Calculated properties

hexagonal TaN in P-6m2, hexagonal, vacancy-assisted Na migration, on the Ta sublattice, in a pair with one Ta vacancy
functional: RPBE on r²SCAN geometries
remark: the same calculation in r2SCAN missed its lab check; a structure wasn't relaxed in its final electronic state
E_a for diffusion at constant c_v: 2.28 eV

breaking of the Si-N bond in a cluster model of SiCN, Si(CH3)3-NHSiH3, by H3PO4 with H3O⁺ participation in the aqueous phase, 1 M pre-complexed etchant, +3 explicit H2O, direct reaction, no adduct formed
functional: LC-ωPBE-D3(BJ)/SMD//B3LYP-D4
remark: this method missed its lab check
ΔG(separated reactants → reactant complex) at 25 °C: -12.1 kJ/mol
Gibbs energy at 25 °C of the activated complex (forming Si···O, breaking Si···N, transfer of H) minus that of the isolated reactants: 20.2 kJ/mol
free energy of the product complex with respect to the isolated reactants at 25 °C: -64.1 kJ/mol

transition state of the gas-phase abstraction CuCl + GeH3 → Cu + GeH3Cl, doublet pathway
functional: ωB97X-D3(BJ)
bond-breaking Cu···Cl distance: 2.28 Å
Mayer bond order of the breaking Cu–Cl bond: 0.51
incipient Ge–Cl bond distance: 2.41 Å
Mayer bond order between the bond-forming Ge and Cl atoms: 0.56

ZnS in the flat-layer P6_3/mmc-type hexagonal structure (planarity imposed), 33.3% of cation sites occupied by Ca, fully relaxed, single Zn32Ca16S48 SQS
functional: HSE06 on r²SCAN+rVV10 geometries
remark: this method missed its lab check
calculated bandgap (counting any defect levels): 2.94 eV

alpha-quartz SiO2 in P3221, F on O's site next to a vacancy of O, net spin 0 μB at charge +3 and 1 μB at charge +2, in a metastable form at charge +3
functional: DD-r²SCAN
remark: one charge is never the lowest (negative U); the pair isn't bound at some charges; an unsure charge correction; such values missed their lab check
vertical emission energy for radiative electron capture at charge state +3: 4.65 eV
optical ionization energy (vertical) for hole detrapping from charge +3: 5.93 eV

clean anatase TiO2(101) surface, intact adsorbed CF3COOH, surface coverage 0.86 nm⁻²
functional: r²SCAN on r²SCAN+rVV10 geometries
adsorption-induced vacuum level shift ΔE_vac (relative to the surface without adsorbate): 0.09 eV

clean GaAs(110) slab, C atom (bonded to 3 H and N; C-N 1.45 Å; one of 6 alike) of intact adsorbed Sn(NMe2)4, surface coverage 0.74 nm⁻²
functional: r²SCAN+rVV10
remark: partly dissociated, with a bond stretched by over 18%
length of the shortest carbon–hydrogen bond: 1.09 Å
largest bond length d(C–H): 1.10 Å
height h above the top non-H atom of the adsorbate-free slab: 5.0 Å

Pt(111) (clean surface), O atom (in OH; bonded to H, and to Pt of the surface; accepting an H bond from O) of reacted H2O2 (split into 2 × OH (on Pt)), surface coverage 0.94 nm⁻²
functional: r²SCAN+rVV10
remark: other products may be lower
interatomic distance between bonded O and H atoms: 0.97 Å
interatomic distance of the O-Pt bond (adsorbate to substrate): 2.02 Å
H···acceptor distance of the hydrogen bond accepted from O: 1.51 Å
height h above the top non-H atom of the adsorbate-free slab: 2.0 Å

(11-20)-oriented 4H-SiC with an otherwise H-saturated surface, reaction SiH3CH3(g) → SiH2CH3* + H* (dissociative adsorption; SiH2CH3 goes to the C atom and H to the Si atom) at two bonded surface atoms (bare Si and bare C), lateral cell size 1.07 nm²
functional: r²SCAN+rVV10
remark: its k-points omit Γ, so the gap may be too wide
pre-reaction HOMO level of the slab relative to E_vac: -5.05 eV
lowest unoccupied energy level of the starting slab with respect to vacuum: -3.04 eV

substitutional tantalum on the tungsten sublattice of a suspended 2H-WS2 monolayer at 2% compressive biaxial strain
functional: dielectric-dependent range-separated hybrid r²SCAN
favored charge state with the Fermi energy at the gap centre: -1 e
highest stable charge state: 0.00 e
minimum stable defect charge q_min: -1 e

atomic N coadsorbed with Cp on Mo(110) (Cp preadsorbed at 2.3 per nm²), lateral cell area: 1.75 nm²
functional: rev-vdW-DF2
remark: this method missed its lab check on clean surfaces
formation energy w.r.t. NH3(g) + H2(g): -1.09 eV

InSb, vanadium replacing In
functional: DD-RSH-CAM
closest vanadium–antimony distance, charge state 0: 2.75 Å
V off-site displacement, q = 0: 0.17 Å
closest vanadium–antimony distance, charge state -1: 2.75 Å
V off-site displacement, q = -1: 0.09 Å